Formula & Case & Theory & Nuclear quadrupole coupling constant of ¹⁷O [MHz] & Voronoi atomic spin population ρ [electrons] \\
\hline
baddeleyite-type HfO$_{2}$ & H–Nb defect pair (H$_\text{i}$–Nb$_\text{Hf}$), charge +1, spin 1/2, about C1 symmetry, nucleus: O with 1 H at 1.91 Å, 1 Nb at 2.05 Å and 2 Hf at 2.08 to 2.14 Å, 2.05 Å from the atom with the most spin & r2SCAN on HSE06 geometries & -1.52 & 0.034 \\